First-principles data

HSE06 hybrid DFT predicts that F on O's site next to Mg on Al's site in θ-Al2O3 [C2/m] (charge -1, spin 1/2, on the O site with 3 Al at a mean 1.83 Å and the Al site with 6 O at a mean 1.93 Å, about C1 symmetry, nucleus: F with 2 Al at 1.85 to 1.89 Å and 1 Mg at 2.14 Å, part of the defect, 1.89 Å from the atom with the most spin) (remark: this charge is never the stable one; in a test radical the isotropic part was over 25% off the all-electron value) has a principal fluorine-19 hyperfine coupling closest to zero of 1062 MHz, an intermediate-magnitude principal value of the ¹⁹F hyperfine tensor of 1067 MHz, a ¹⁹F hyperfine A-tensor eigenvalue with the largest absolute value of 1227 MHz and a core spin-polarization component of the ¹⁹F isotropic HFCC of -12.7 MHz.